Calculated properties

MgAg3 (space group P63/mmc), on the lattice of PdAg3 | r2SCAN | phonon resistivity ρ_ph perpendicular to c at T = 300 K: 3.280 μΩ·cm | phonon resistivity ρ_ph parallel to c at T = 300 K: 2.484 μΩ·cm | electron-phonon coupling parameter: 0.169 | electron mean free path at 300 K: 35.31 nm
NiMoF6 (space group R-3, No. 148) | PBEsol (remark: without LO-TO splitting) | top zone-centre optical mode: 561 cm⁻¹
In5AlSb5As (space group P3m1, No. 156) | rVV10 | E_form: -0.10 eV per atom
AgAlGeO4 (space group I-4, No. 82) | PBEsol (remark: without LO-TO splitting) | top zone-centre optical mode: 846 cm⁻¹
NiSnO3 (space group R3c) | PBEsol (remark: not the ground state) | magnetic moment: 0.40 μB per atom
Ca3PBrI2 (space group Pm, No. 6) | PBEsol (remark: doubtful: it relaxed to a cell whose proportions differ from the given one's by over 8%) | hole effective mass (harmonic mean over directions): 1.199 m₀
In6BiPt3 (space group Cm, No. 8) | PET-OMat-S (machine-learned potential) | highest Gamma-point phonon wavenumber of the calculated cell: 198.8 cm⁻¹
TiNiGa (space group P-62m), +0.5% biaxial strain in the (10-10) plane | PBEsol | lowest ω_opt(Γ) (< 0 if imaginary): 129.1 cm⁻¹
Hf3Al4B2 (space group R32) | LDA | atomic volume: 14.6 Å³/atom
YCuSnSe3 (space group Ama2, No. 40) | optB88-vdW | calculated bandgap energy: 1.02 eV
LiBeSb (space group P63mc, No. 186) | PBEsol | lowest ω_opt(Γ) (< 0 if imaginary): 93.49 cm⁻¹ | average lattice thermal conductivity at 300 K: 11.99 W/(m K) | lattice thermal conductivity κ_⊥ (normal to c) at 300 K: 10.57 W/(m K) | mean phonon thermal conductivity κ_ph at 300 K, excluding phonon-isotope scattering: 12.34 W/(m K)
BN (space group P-6m2, No. 187), -3% uniaxial strain parallel to [1-100] | HSE06+BSE | binding energy of the lowest Q = 0 exciton: 0.672 eV | energy of the lowest optically active exciton: 5.166 eV | RI at 589 nm (incl. excitons): 2.172; vs experimental value: unstrained BN (hexagonal, P63/mmc): exciton binding energy 150 meV (approximate); unstrained BN (zincblende, F-43m): refractive index 2.117 (visible range)